{"formula": "V4CrNi", "sg": "P4/mmm", "xc": "r2SCAN", "shortest V–Cr distance [Å]": 2.52, "shortest V–Ni distance [Å]": 2.53}
{"formula": "tetragonal YPa4S5", "sg": "I4/m, No. 87", "xc": "r2SCAN", "shortest Y–S distance [Å]": 2.73, "shortest Pa–S distance [Å]": 2.75}
{"formula": "tetragonal ZnAl2S4", "sg": "I-42m, No. 121", "xc": "r2SCAN", "shortest Al–S distance [Å]": 2.27, "shortest Zn–S distance [Å]": 2.33}
{"formula": "RaPuO4(OH)·H2O", "sg": "P-1", "xc": "r2SCAN+U", "shortest O–H distance [Å]": 0.97, "shortest Pu–O distance [Å]": 1.86, "shortest Ra–O distance [Å]": 2.73}
{"formula": "triclinic C2H3AgN3O4Re", "sg": "P-1, No. 2", "xc": "r2SCAN+rVV10", "shortest N–H distance [Å]": 1.03, "shortest C–H distance [Å]": 1.08, "shortest C–N distance [Å]": 1.31, "shortest O–H distance [Å]": 1.72, "shortest Re–O distance [Å]": 1.72, "shortest Ag–N distance [Å]": 2.12}
{"formula": "tetragonal Rb2PaI5F", "sg": "I4mm, No. 107", "xc": "r2SCAN+rVV10", "shortest Pa–F distance [Å]": 2.06, "shortest Pa–I distance [Å]": 2.98, "shortest Rb–I distance [Å]": 4.00}
{"formula": "SrZnGa3", "sg": "I-4m2", "xc": "r2SCAN", "shortest Ga–Ga bond length [Å]": 2.54, "shortest Zn–Ga distance [Å]": 2.61, "shortest Sr–Ga distance [Å]": 3.31}
{"formula": "CsCdCo2Br8", "sg": "R-3", "xc": "r2SCAN+U+rVV10", "shortest Co–Br distance [Å]": 2.37, "shortest Cd–Br distance [Å]": 2.76, "shortest Cs–Br distance [Å]": 3.78}
{"formula": "orthorhombic SrFe2In3", "sg": "Cmcm, No. 63", "xc": "r2SCAN", "shortest Fe–In distance [Å]": 2.66, "shortest Sr–In distance [Å]": 3.50}
{"formula": "rhombohedral Th2OsBr2", "sg": "R-3m, No. 166", "xc": "r2SCAN+rVV10", "shortest Th–Os distance [Å]": 2.83, "shortest Th–Br distance [Å]": 3.15}
{"formula": "monoclinic CsCdPbAs2", "sg": "C2/m, No. 12", "xc": "r2SCAN+rVV10", "shortest As–As bond length [Å]": 2.40, "shortest Cd–As distance [Å]": 2.65, "shortest Pb–As distance [Å]": 2.80, "shortest Cs–As distance [Å]": 3.62}
{"formula": "rhombohedral ThPu2I6", "sg": "R3m, No. 160", "xc": "r2SCAN+rVV10", "shortest Pu–I distance [Å]": 3.17, "shortest Th–I distance [Å]": 3.22}
{"formula": "monoclinic Cs3NaV2Cl9", "sg": "C2/m, No. 12", "xc": "r2SCAN+U+rVV10", "shortest V–Cl distance [Å]": 2.38, "shortest Na–Cl distance [Å]": 2.71, "shortest Cs–Cl distance [Å]": 3.55}
{"formula": "tetragonal Pr6Fe13Zn", "sg": "I4/mcm, No. 140", "xc": "r2SCAN", "shortest Fe–Fe bond length [Å]": 2.45, "shortest Pr–Fe distance [Å]": 3.03, "shortest Pr–Zn distance [Å]": 3.21}
{"formula": "rhombohedral Y2PSe", "sg": "R-3m, No. 166", "xc": "r2SCAN", "shortest Y–P distance [Å]": 2.78, "shortest Y–Se distance [Å]": 2.95}
{"formula": "trigonal KNaNpBr6", "sg": "P-31c, No. 163", "xc": "r2SCAN+rVV10", "shortest Np–Br distance [Å]": 2.77, "shortest Na–Br distance [Å]": 2.93, "shortest K–Br distance [Å]": 3.22}
{"formula": "orthorhombic Nb14WSb", "sg": "Cmmm, No. 65", "xc": "r2SCAN", "shortest Nb–Nb bond length [Å]": 2.81, "shortest Nb–W distance [Å]": 2.82, "shortest Nb–Sb distance [Å]": 2.85}
{"formula": "tetragonal ordered Hf0.8Zr0.2Co", "sg": "P4/mmm, No. 123", "xc": "r2SCAN", "shortest Hf–Co distance [Å]": 2.73, "shortest Zr–Co distance [Å]": 2.78}
{"formula": "tetragonal LaRhIrSb2", "sg": "P4/nmm, No. 129", "xc": "r2SCAN", "shortest Ir–Sb distance [Å]": 2.61, "shortest Rh–Sb distance [Å]": 2.66, "shortest La–Rh distance [Å]": 3.46}
{"formula": "Cs2KUSe4", "sg": "P2/m", "xc": "r2SCAN+rVV10", "shortest U–Se distance [Å]": 2.67, "shortest K–Se distance [Å]": 3.22, "shortest Cs–Se distance [Å]": 3.48}
{"formula": "tetragonal MgZr2Sn", "sg": "I4/mmm, No. 139", "xc": "r2SCAN", "shortest Mg–Sn distance [Å]": 3.08, "shortest Zr–Zr bond length [Å]": 3.08}
{"formula": "orthorhombic Rb2Pa2S5", "sg": "Cmce, No. 64", "xc": "r2SCAN+rVV10", "shortest Pa–S distance [Å]": 2.72, "shortest Rb–S distance [Å]": 3.31}
{"formula": "tetragonal ScTaFeRu", "sg": "P4mm, No. 99", "xc": "r2SCAN", "shortest Ta–Fe distance [Å]": 2.61, "shortest Ta–Ru distance [Å]": 2.70, "shortest Sc–Fe distance [Å]": 2.77}
{"formula": "Hf2RuPt", "sg": "Cmcm", "xc": "r2SCAN", "shortest Hf–Pt distance [Å]": 2.74, "shortest Hf–Ru distance [Å]": 2.76}
{"formula": "cubic Sc12Pt6Bi", "sg": "Im-3, No. 204", "xc": "r2SCAN", "shortest Sc–Pt distance [Å]": 2.50, "shortest Sc–Bi distance [Å]": 3.26}
{"formula": "triclinic Ba8Ag2Sn", "sg": "P1, No. 1", "xc": "r2SCAN", "shortest Ba–Ag distance [Å]": 3.34, "shortest Ba–Sn distance [Å]": 3.46}
{"formula": "tetragonal PbCdIn2Br6", "sg": "P4mm, No. 99", "xc": "r2SCAN+rVV10", "shortest Cd–Br distance [Å]": 2.56, "shortest Pb–Br distance [Å]": 2.85, "shortest In–Br distance [Å]": 3.31}
{"formula": "monoclinic RbBiCdTe3", "sg": "P21/m, No. 11", "xc": "r2SCAN+rVV10", "shortest Cd–Te distance [Å]": 2.81, "shortest Bi–Te distance [Å]": 2.96, "shortest Rb–Te distance [Å]": 3.67}
{"formula": "Tl2Ca3I8", "sg": "C2/m", "xc": "r2SCAN+rVV10", "shortest Ca–I distance [Å]": 3.08, "shortest Tl–I distance [Å]": 3.44}
{"formula": "Mg3In2Sn4", "sg": "C2/m", "xc": "r2SCAN", "shortest Mg–Sn distance [Å]": 3.12, "shortest In–Sn distance [Å]": 3.17}
{"formula": "AgGa3Al", "sg": "P63mc", "xc": "r2SCAN", "shortest Ga–Al distance [Å]": 2.79, "shortest Ag–Ga distance [Å]": 2.83}
{"formula": "tetragonal ordered TiPdCuIn0.5Ga0.5", "sg": "P-4m2, No. 115", "xc": "r2SCAN", "shortest Pd–Ga distance [Å]": 2.63, "shortest Ti–Cu distance [Å]": 2.63, "shortest Ti–Pd distance [Å]": 2.63, "shortest Cu–In distance [Å]": 2.75}